compound; space group; functional; remark; average electron effective mass [mₑ]
BiGaO3; No. 8; r2SCAN meta-GGA; -; 0.39
BaPb2SrO4; No. 65; r2SCAN meta-GGA; doubtful; 0.18
K2GaYO4; P2/m; DFT-LDA; -; 0.34
Be2Zn4S5Se; No. 156; DFT (PBEsol); -; 0.21
LiNaSO4; No. 82; PBEsol+D3; -; 0.59
GaAl2BN4; P3m1; TPSS; -; 0.30
AgScSe2; No. 122; HSE06 hybrid DFT; -; 0.93
YLuGe2O7; No. 5; DFT-LDA; -; 0.41